Simulation summary

Task: estimate the r2SCAN meta-GGA result for an added carbon atom in amorphous Ta₅₀Si₂₀N₃₀ (averaged over amorphous models, bottleneck saddle of the minimum-barrier percolation path) (remark: a learned potential made the glass).
Answer: distance from C to the nearest host atom 1.93 Å and Nc of C 4.7